DFT results

Mg₄VN₄ in P4̄3m, #215, AFM stacking of FM (110) layers
functional: PBEsol
net magnetic moment μ: 0.00 μB per atom

Ca₄GdB₃O₁₀ in Cm, #8
functional: PBE+U
net magnetic moment μ: 0.39 μB per atom